Computed values

## cubic manganomanganic oxide (F4̄3m, #216)
LDA results
magnetic moment per atom: 1.1 μB per atom
measured: Mn3O4 (spinel): saturation moment per atom 0.264 μB